Formula; Symmetry; Functional; Effective DOS Nv (T = 300 K) [cm⁻³]; E(VB) − E(VB−1) in the spin channel of the valence-band maximum [eV]; Energy offset to the valence-band maximum of the other spin channel [eV]
Cu17Mg7O24; Pmm2, orthorhombic; DFT-r2SCAN; 3.6e+19; 0.33; 0.41
K2NaPbF8; P2/m, monoclinic; DFT-r2SCAN; 1e+21; 0.00; 0.06